Calculated properties

[r2SCAN+rVV10] scheelite-type ScVO₄(001) surface: semilocal ionisation energy = 8.05 eV, semilocal electron affinity = 5.29 eV
[r2SCAN+rVV10] Ca₃Mn₂(CN₂)₅(511̄) surface (C2/m), against: CdTe: semilocal ionisation energy = 4.15 eV, semilocal electron affinity = 1.45 eV
[r2SCAN+rVV10] Si₂Se₃S(101) surface (I2₁2₁2₁) (remark: about 0.4 eV less on a face of like energy): semilocal ionisation energy = 6.45 eV, semilocal electron affinity = 4.73 eV
[r2SCAN+rVV10] KLuO2 (R-3m), (0001) surface: semilocal ionisation energy = 1.09 eV, semilocal electron affinity = -3.10 eV
[r2SCAN+rVV10] RbLi2Sc3O6 (P-3m1), (01-14) surface: semilocal ionisation energy = 4.79 eV, semilocal electron affinity = 0.84 eV
[r2SCAN+rVV10] Ga₁₆TeO₂₄F₆(0001) surface (P3̄): semilocal ionisation energy = 9.35 eV, semilocal electron affinity = 6.60 eV
[r2SCAN meta-GGA] BaTe3O9 (P21/m), (001) surface: semilocal ionisation energy = 6.21 eV, semilocal electron affinity = 3.88 eV
[r2SCAN+rVV10] KAlTeSe(001) surface (C2/c), against: water: semilocal ionisation energy = 5.24 eV, semilocal electron affinity = 2.23 eV